Formula; Case; Theory; Remark; Result
the reaction CH3N(CH)CH3* → N(CH3)2* + CH* on Al-terminated D023-ZrAl3(110); -; rev-vdW-DF2; not checked against measurements; ΔE_rxn (species adsorbed separately) -1.36 eV
ZnSnO₃ (amorphous); reaction Sn-O + NH3 → Sn-NH2 + H-O of one molecule with one Sn-O bond, for a representative 2.04 Å bond between the Sn under attack (bound to 6 O) and the leaving-group O (bound to 2 Sn and 1 Zn, at 127° and 128° to the bond); r2SCAN on r2SCAN+rVV10 geometries; "the same calculation in r2SCAN+rVV10 missed its lab check on reaction energies; a learned potential made the glass; other bonds change too; the search is unsure in glasses with a metal; includes a lasting rearrangement of the glass"; energy of reaction from the separated gas molecule and glass, negative when energetically favored 1.34 eV
elementary step HCHO* ⟶ CH₂* + O* on a Ru(0001) surface precovered with hexafluoroacetylacetonate at 1.3 nm⁻²; 1.59 nm² cell, hfac: hexafluoroacetylacetonate; optB88-vdW//rev-vdW-DF2; not checked against measurements; ΔE_rxn (species adsorbed separately) -1.14 eV
the reaction CHNH* → CH* + NH* on Al/Cu-terminated η2-CuAl(001) (axes b < c < a); -; optB88-vdW//rev-vdW-DF2; not checked against measurements; ΔE_rxn (species adsorbed separately) 0.04 eV
*CH₃CH₂I → *CH₂CH₂I + *H on Mo(110) predosed with iodine to 5.3 atoms nm⁻²; slab area 1.12 × 10⁻¹⁴ cm² per cell; rev-vdW-DF2; "not checked against measurements; the layer rearranges into a higher form than its reference, and a lower one may exist"; ΔE_rxn (species adsorbed separately) 0.42 eV
reaction Hf(NH2)CpCl* → Hf(NH2)Cl* + (Cp)* on Hf/N-terminated HfN(100); -; optB88-vdW//rev-vdW-DF2; this method puts whole depositions too far uphill; ΔE_rxn (species adsorbed separately) 0.31 eV
dissociation step *SiF₃CH₃ → *CH₃ + *SiF₃ on the (111) facet of Pt; -; rev-vdW-DF2; not checked against measurements; ΔE_rxn (species adsorbed separately) -0.80 eV
reaction MoH2(NH3)Cp2* → MoH2Cp2* + NH3* on Mo/N-terminated β-Mo2N(001); -; RPBE//rev-vdW-DF2; "this method puts whole depositions too far uphill; an adsorbate's ring lies on the surface, and has nearly left its metal; the program warned about an electronic state"; ΔE_rxn (species adsorbed separately) -1.20 eV
fragmentation of surface-bound Ir(cyclo[C(CH₂CH₂)CHCHCHCH])(chd) into Ir(chd) and cyclo[C(CH₂CH₂)CHCHCHCH] adsorbates on iridium (100); chd: 1,3-cyclohexadiene; RPBE//rev-vdW-DF2; "this method puts whole depositions too far uphill; an adsorbate's ring lies on the surface, and has nearly left its metal"; ΔE_rxn (species adsorbed separately) -1.14 eV
otherwise H-saturated Ge(001)(2×1); "reaction SnH3* + H* → SnH2* + H2(g) (elimination from an adsorbed fragment; the group's H leaves with the other site's H) at the two atoms of one dimer (Ge-SnH3 and Ge-H), slab model with a 2.56 nm² lateral cell"; rev-vdW-DF2//r2SCAN+rVV10; "not checked against measurements; the path's product lies well above the lowest"; "reaction energy with products at infinite separation 1.17 eV; reaction energy with products still adsorbed 1.13 eV; desorption energy of the gas-phase product 0.04 eV"
amorphous SiO2 with 2.1 OSiMe3 and 2.1 OH per nm²; etch step (*O)3Si(OH) + HF(g) + H2O(g) → (*O)2SiF(OH) + *OH + H2O(g) (HF breaking the Si-O back bond, with H2O as the proton's relay), at the Si that starts bonded to O at 1.60, O at 1.61, O at 1.62 and O at 1.65 Å, whose 1.61 Å bond breaks, 1.45 nm² cell; r2SCAN+rVV10; "not checked against measurements; one patch of a glass that a learned potential made; one site of one small amorphous model; the product is barely a minimum"; ΔE_rxn from isolated reactants to adsorbed products (before desorption) 0.24 eV
SiFI₃* → SiFI₂* + I* elementary reaction on Si-terminated ZrSi₂ ((021) facet, axes c < a < b); -; optB88-vdW//rev-vdW-DF2; not checked against measurements; ΔE_rxn (species adsorbed separately) -1.62 eV
otherwise clean GaSb(110) surface; "reaction SiH3* → SiH2* + H* (decomposition of an adsorbed fragment; the group's H moves to a surface Ga atom that is two bonds from its site, and its Si atom bonds to a surface Sb atom that is bonded to its site) at two bonded surface atoms (Ga-SiH3 and Sb-H), slab model with a 1.58 nm² lateral cell"; HSE06-D3(BJ)//r2SCAN+rVV10; not checked against measurements; "reaction energy, E(products) − E(reactants) 0.74 eV; reaction energy for forming the product at the most favourable site found 0.67 eV"
the reaction SiH2I2* → SiHI2* + H* on Si-terminated Mo3Si(110) precovered with 3.7 N(CH3)2 per nm²; 1.35 nm² cell; optB88-vdW//rev-vdW-DF2; "not checked against measurements; the layer rearranges into a higher form than its reference, and a lower one may exist; the search may have missed a lower arrangement of the layer"; ΔE_rxn (species adsorbed separately) -0.04 eV
SiC (4H polytype, (0001̄) surface, each top C singly H-terminated); etch step (*Si)3CH + F2(g) → (*Si)2CHF + *SiF (F2 breaking the C-Si back bond), simulation box with 0.98 nm² in-plane area; rev-vdW-DF2//r2SCAN+rVV10; "not checked against measurements; on the hexagonally stacked one of this polytype's two terraces"; energy of reaction (infinitely separated reactants to product) -1.99 eV
reaction Si₃H₈* → SiH₃SiH₂SiH₂* + H* on Si-terminated TaSi₂(101̄2) precovered with 7.9 CH₃ per nm²; slab area 1.53 × 10⁻¹⁴ cm² per cell; rev-vdW-DF2; "not checked against measurements; the surface itself rearranges; the layer rearranges into a lower form than its reference; an adsorbed state may be short-lived; it may split as it lands; the layer rearranges into a higher form than its reference, and a lower one may exist; the layer has a lower arrangement that the search missed"; ΔE_rxn (species adsorbed separately) -0.37 eV
CHCHNH* → CHCHN* + H* on the Al-terminated NiAl(100) surface; -; rev-vdW-DF2; not checked against measurements; ΔE_rxn (species adsorbed separately) -0.20 eV
reaction Ti(CH3C(CH3)O)* → Ti* + CH3C(CH3)O* on Si/Ti-terminated C54-TiSi2(131) (axes a < b < c); -; rev-vdW-DF2; this method puts whole depositions too far uphill; ΔE_rxn (species adsorbed separately) 0.66 eV
dissociation of adsorbed Al(N(CH₃)₂)2Cl into adsorbed Al(N(CH₃)₂)Cl and N(CH₃)₂ on Al/Ru-terminated RuAl(110); -; r2SCAN+rVV10//rev-vdW-DF2; "this method puts whole depositions too far uphill; the slab's lower magnetic state isn't used"; ΔE_rxn (species adsorbed separately) 0.46 eV
H-terminated InN(0001); reaction NH2(g) + H* → NH3(g) (abstraction by a radical) at a surface In atom, H coverage of 3/4 monolayer, surface supercell of 1.30 nm²; RPBE//r2SCAN+rVV10; "not checked against measurements; its electronic state is in doubt"; "reaction energy from separated reactants to separated products -2.43 eV; energy of reaction from isolated reactants to adsorbed products, before any product desorbs -3.31 eV; desorption energy of the gas-phase product 0.88 eV"
the reaction Ni(CH3)Cl* + H* → NiCl* + CH4* on Ni(111); -; RPBE//rev-vdW-DF2; this method puts whole depositions too far uphill; ΔE_rxn (species adsorbed separately) -0.19 eV
otherwise clean InP(110) surface; "reaction AsHC(CH3)3* → AsH* + H* + CH2C(CH3)2(g) (β-hydride elimination; the group's β H atom goes to a surface P atom that is bonded to its site) at two bonded surface atoms (In-AsHC(CH3)3 and P-H), slab model with a 1.47 nm² lateral cell"; r2SCAN+rVV10; not checked against measurements; "reaction energy with products at infinite separation 2.09 eV; reaction energy with products still adsorbed 1.66 eV; desorption energy of the gas-phase product 0.42 eV"
H/Si₀.₅Ge₀.₅(100)-(2×1) at a coverage of one H on each dimer atom; "etch step (*Si)SiH3 + *Ge-H → *Si-*Ge + SiH4(g) (SiH4 leaving, with a neighbour's H; once the site has reacted with 2 H2), 1.22 nm² cell, at the silicon atom that initially has bonds of 1.48, 1.49 and 1.49 Å to hydrogen and 2.35 Å to silicon and loses the 2.35 Å bond"; r2SCAN+rVV10; "not checked against measurements; one random arrangement of the alloy; the atom is taken from another neighbour than the equation's"; reaction energy (to the separated products, at the best site found) 1.46 eV